## gas-phase dissociative ionization e⁻ + InMe2Cl → InMe2⁺ + Cl + 2 e⁻
CCSD(T)//ωB97X-D3(BJ) results
remark: not checked against measurements
thermochemical threshold at 0 K: 10.17 eV

## ionizing collision of an electron with a free FeH(CO)4 molecule producing Fe(CO)4 + H⁺ + 2e
ωB97M-V//ωB97X-D3(BJ) results
remark: not checked against measurements; a ground state's spin is unsure
thermochemical threshold at 0 K: 16.03 eV

## process e⁻ + Co(SiCl3) → Co⁻ + SiCl3 (DEA, gas phase)
PBE0-D3(BJ)//ωB97X-D3(BJ) results
remark: not checked against measurements
thermochemical threshold at 0 K: 1.72 eV

## the gas-phase dissociative electron attachment e⁻ + InCl3(thf) → InCl2(thf) + Cl⁻, thf: tetrahydrofuran
ωB97M-V//ωB97X-D3(BJ) results
remark: not checked against measurements
thermochemical threshold at 0 K: 0.43 eV